r2SCAN predicts that a single C atom inserted into amorphous W2N (single cell, lowest-energy configuration, local environment W (2.11, 2.14, 2.15, 2.21, 2.21, 2.21 Å)) (remark: a most stable site has a host atom moved to another place, and a lower one may have been missed; a learned potential made the glass) has a wavenumber of the lowest of three localised carbon modes in a rigid host of 536 cm-1, a ν2 of C (fixed host, ν1 ≤ ν2 ≤ ν3) of 627 cm-1 and a highest of the three local vibrational mode (LVM) frequencies of C in the frozen host of 717 cm-1.